Simulation summary

compound & symmetry & system & functional & remark & result \\
\hline
anatase titanium dioxide & I41/amd, No. 141 & substitutional Ni on the Ti site (Ni_Ti), spin-1/2 center with charge +1, near-Cs symmetry & HSE06 & a lower, rearranged state exists & net spin on all the Ni atoms -0.02 electrons; net spin on all the O atoms 1.05 electrons; net spin on all the Ti atoms -0.03 electrons \\
silicon & - & substitutional Zn atom neighboring Ni in an interstitial position (Zn_Si–Ni_i), defect charge 0, total spin 1, approximate point group C3v & HSE06 & the ground state is unsure & net spin on all the Ni atoms 0.87 electrons; net spin on all the Si atoms 0.97 electrons; net spin on all the Zn atoms 0.16 electrons \\